Computed values

crystal  space group  case  functional  remark  electron effective mass [mₑ]
SnSi5  R32  -  GLLB-SC  -  0.28
GaVO4  C2/m  -  PBEsol  doubtful  1.66
BaSiO3  P212121  -3.6% biaxial strain in the (100) plane  PBEsol  -  0.42
Ga$_2$S$_3$ (gallium(III) sulfide)  Cm, No. 8  +1.6% [001] uniaxial strain, lateral dimensions fixed  GLLB-SC  -  0.38
C$_{11}$H$_{12}$FIN$_4$O$_3$  P1, No. 1  under an applied pressure of 2 GPa  HSE06+D3(BJ)  doubtful  1.52
GaBN$_2$  Aem2, No. 39  -  r2SCAN+rVV10  -  0.51
ordered PbS$_{0.75}$Te$_{0.25}$  C2/m, No. 12  +1.5% [100] uniaxial strain  PBEsol  doubtful: the gap is so narrow that the bands may be inverted  0.12
Rb2GeBr2I2  I4/mmm  -  PBEsol  -  0.17
Mg$_3$Zn$_3$S$_4$Se$_2$  P3m1, No. 156  -  PBEsol  -  0.18
ordered Ga$_{0.2}$Sc$_{0.8}$N  R-3m, No. 166  -  r2SCAN  -  0.34
CsRbOsO4  C2  -  LDA  -  2.55
HfO$_2$ (hafnium oxide)  Pbcn, No. 60  +0.75% [001] uniaxial strain  MS-PBEl  -  0.99